Calculated properties

Calculations on Cs2VTe3 (Cmcm) with r2SCAN+rVV10 yield an electrons per atom (filled shells, Cs 5p) of 6.0, a band centre from the valence band top (filled shells, Cs 5p) of -8.95 eV, an electrons per atom (filled shells, V 3d) of 3.8, a band centre from the valence band top (filled shells, V 3d) of -1.64 eV, an electrons per atom (filled shells, Te 5s) of 1.8 and a band centre from the valence band top (filled shells, Te 5s) of -10.58 eV.

Calculations on AgIn$_{5}$ (P4/mmm, no. 123) with DFT (r2SCAN) yield an electrons per atom (filled shells, Ag 4d) of 9.8, a band centre from the Fermi level (filled shells, Ag 4d) of -5.24 eV, an electrons per atom (filled shells, In 5s) of 1.3, a band centre from the Fermi level (filled shells, In 5s) of -4.66 eV, an electrons per atom (filled shells, In 5p) of 1.8 and a band centre from the Fermi level (filled shells, In 5p) of -3.64 eV.

With DFT (r2SCAN), we obtain for TiMnCo (Imma, no. 74) an electrons per atom (filled shells, Ti 3d) of 2.9, a band centre from the Fermi level (filled shells, Ti 3d) of -1.94 eV, an electrons per atom (filled shells, Mn 3d) of 5.8, a band centre from the Fermi level (filled shells, Mn 3d) of -2.45 eV, an electrons per atom (filled shells, Co 3d) of 7.8 and a band centre from the Fermi level (filled shells, Co 3d) of -2.59 eV.

With r2SCAN+U, we obtain for Fe$_{9}$Ti$_{3}$O$_{16}$ (Pnnm, no. 58) an electrons per atom (filled shells, Fe 3d) of 6.1, a band centre from the valence band top (filled shells, Fe 3d) of -4.21 eV, an electrons per atom (filled shells, Ti 3d) of 1.9, a band centre from the valence band top (filled shells, Ti 3d) of -5.13 eV, an electrons per atom (filled shells, O 2p) of 5.1 and a band centre from the valence band top (filled shells, O 2p) of -4.50 eV.

With r2SCAN+rVV10, we obtain for Rb$_{3}$Ce$_{2}$AcTe$_{6}$ (C2/m, no. 12) an electrons per atom (filled shells, Rb 4p) of 6.0, a band centre from the valence band top (filled shells, Rb 4p) of -11.47 eV, an electrons per atom (filled shells, Ce 5d) of 1.7, an electrons per atom (filled shells, Ce 4f) of 1.2, a band centre from the valence band top (filled shells, Ce 4f) of -0.14 eV and an electrons per atom (filled shells, Ac 6d) of 1.8.

With r2SCAN+U, we obtain for PbNi(SeO$_{3}$)$_{2}$ (Cmc2$_{1}$, no. 36) an electrons per atom (filled shells, Se 4p) of 2.1, a band centre from the valence band top (filled shells, Se 4p) of -4.84 eV, an electrons per atom (filled shells, O 2p) of 4.9 and a band centre from the valence band top (filled shells, O 2p) of -2.86 eV.

With DFT (r2SCAN), we obtain for Sr$_{3}$CaZn$_{2}$ (P4mm, no. 99) an electrons per atom (filled shells, Zn 3d) of 10 and a band centre from the Fermi level (filled shells, Zn 3d) of -7.10 eV.

With DFT (r2SCAN), we obtain for Cu$_{5}$Ge (Cmmm, no. 65) an electrons per atom (filled shells, Cu 3d) of 9.8, a band centre from the Fermi level (filled shells, Cu 3d) of -3.27 eV, an electrons per atom (filled shells, Ge 4s) of 1.6, a band centre from the Fermi level (filled shells, Ge 4s) of -9.13 eV, an electrons per atom (filled shells, Ge 4p) of 3.4 and a band centre from the Fermi level (filled shells, Ge 4p) of -4.41 eV.